Carbon at the oxygen position in beta-Ga2O3 (-1 charge state, 3-fold coordinated O site, Cs symmetry) was studied in r2SCAN, where its mean distance from C to 3 Ga neighbours (for the defect's C) equals 1.879 Å and its net spin moment equals 1 μB.
the NH3 adsorbate layer on the Si termination of C49-TiSi2(021) (axis convention a < c < b) (A = 1.36 nm²) was studied in rev-vdW-DF2, where its work function (0.7 per nm²) equals 4.44 eV, its mean Bader charge per adsorbate (0.7 per nm²) equals 0.02 e, its work function (3.7 per nm²) equals 2.71 eV, its mean Bader charge per adsorbate (3.7 per nm²) equals -0.05 e, its work function (5.9 per nm²) equals 2.35 eV and its mean Bader charge per adsorbate (5.9 per nm²) equals -0.07 e.
an O vacancy with added N near the interface of orthorhombic Hf0.5Zr0.5O2(100) on amorphous SiO2 (located 0.3 Å inside the orthorhombic Hf0.5Zr0.5O2 layer from interface 1) was studied in HSE06 (remark: one site in one model; this method missed its lab check), where its isotropic N-14 hyperfine coupling of the atom with the most spin (charge state 0) equals 26.9 MHz.
Y substituting for Ga at the (110) antiphase boundary in gallium arsenide GaAs (F-43m) (translated along the interface relative to the ideal geometry, total charge 0) was studied in r2SCAN (VASP), where its relaxation volume (far from the fault) equals 20.7 Å³.
Within PBEsol on r2SCAN geometries, solute Fe atoms in Mo (Im-3m) (remark: the same calculation in r2SCAN missed its lab check on differences between solutes) is found to have an equilibrium activation energy of diffusion by vacancies, from its most stable site of 3.99 eV.
gaseous Ni(CO)2(OH2)⁺ (doublet, cation of: aquadicarbonylnickel) was studied in ωB97X-D3(BJ), where its zero-point energy equals 1.084 eV, its lowest harmonic wavenumber equals 42 cm-1 and its highest harmonic wavenumber equals 3892 cm-1.
Within r2SCAN, a Zn atom (bonded to 4 O; 3.81 Å from the defect) at interstitial H (charge +1; as a hydroxyl; nearest metals Zn at 2.3 Å, Zn at 2.4 Å, In at 2.6 Å, Zn at 2.7 Å and Ga at 2.9 Å) in amorphous InGaZnO4 of low density (4.75 g/cm³) (remark: not checked against measurements; a learned potential made the glass; without the cell's charged background, about 0.2 eV higher per unit of positive charge; with the core hole its sign may differ) is found to have an initial-state Zn 1s binding-energy shift (relative to its element's mean in the defect-free film) of 0.34 eV and an initial-state Zn 1s binding-energy shift (relative to the same atom without the defect) of 0.07 eV.
CH2C(CH)CH2* on Al/Ir-terminated IrAl(110) was studied in rev-vdW-DF2 (remark: this method missed its lab check), where its formation energy (against CH4(g) and H2(g)) equals 4.10 eV.